First-principles data

W on Sb's site in orthorhombic Sb2Se3 [Pnma] (on the 4c site with 5 Se neighbours at a mean 2.84 Å) was studied in r2SCAN+rVV10 (remark: this charge state isn't settled), where its tungsten Bader net charge at a total defect charge of +3 equals 1.48 e, its tungsten Bader net charge at a total defect charge of +2 equals 1.40 e, its tungsten Bader net charge at a total defect charge of 0 equals 1.22 e, its tungsten Bader net charge at a total defect charge of -1 equals 1.27 e and its tungsten Bader net charge at a total defect charge of -2 equals 1.25 e.

W_i in rhombohedral perovskite lanthanum aluminium oxide was studied in DFT-r2SCAN (remark: this charge state isn't settled), where its tungsten Bader net charge at a total defect charge of +1 equals 1.14 e and its tungsten Bader net charge at a total defect charge of 0 equals 0.98 e.